{"formula": "hydroxylated (101) surface of α-cristobalite SiO2, 4.9 OH nm⁻², all single silanols", "case": "reaction O-Hf(NEt2)3* + NH3 → O-Hf(NH2)(NEt2)2* + HNEt2 (co-reactant's ligand exchange; following O-H* + Hf(NEt2)4 → O-Hf(NEt2)3* + HNEt2; the grafted Hf is bonded to one O and one OH of the surface), 1.63 nm² surface cell", "xc": "transition-state theory on HSE06-D3(BJ)//r²SCAN+rVV10", "remark": "r2SCAN+rVV10 missed its lab check on barriers; a higher saddle may lie on the way; a lower path may exist", "log10 of the rate constant of crossing the barrier in s⁻¹ (from the adsorbed state, 300 °C)": 3.8, "log10 of the rate constant of crossing the barrier in s⁻¹ (from the adsorbed state, 400 °C)": 5.1}
{"formula": "otherwise H-passivated Si(001)-2×1 surface", "case": "reaction SiH3* + H* → SiH2* + H2(g) (elimination from an adsorbed fragment; the group's H leaves with the other site's H, and its Si atom bonds to that site) at neighbouring atoms of two dimers in one row (Si-SiH3 and Si-H), 2.36 nm² surface cell", "xc": "transition-state theory on r²SCAN+rVV10", "remark": "not checked against measurements", "log10 of the rate constant of crossing the barrier in s⁻¹ (400 °C)": -10.1, "log10 of the rate constant of crossing the barrier in s⁻¹ (600 °C)": -4.9, "log10 of the rate constant of crossing the barrier in s⁻¹ (800 °C)": -1.6, "log10 of the rate constant of crossing the barrier in s⁻¹ (1000 °C)": 0.7}